DFT results

At the r2SCAN level, HfMoAg in P4/nmm shows a states at Fermi level with spin-orbit coupling of 0.44 per eV per atom. According to r2SCAN, InAm2SbO7 in Imma has a volume of 13.5 Å³ per atom. According to r2SCAN+rVV10, RbKNa2I4 in P2/m has a theoretical least direct gap of 4.37 eV and a theoretical band gap with spin-orbit coupling of 4.05 eV. According to r2SCAN, Tl2NiNp3O12 in C2/m has a sizes of spin moments (with spin-orbit coupling, Ni) of 1.59 μB and a net spin moment (with spin-orbit coupling) of 2.95 μB per formula unit.